Simulation summary

## InLaBi2O6 (space group R3, rhombohedral)
WC results
remark: doubtful
hole conductivity effective mass (directional harmonic mean): 4.148 m0

## P2-type CoNaO2, +3% [1-100]/[0001] shear strain
LMBJ results
remark: doubtful
hole conductivity effective mass (directional harmonic mean): 3.735 m0